Q: What does r2SCAN+U, at the ground state's structure give for Rb3GdMgHfO6 (C2)?
A: The Ce(III) 5d level depth below E$_C$ (est.) is 0.42 eV.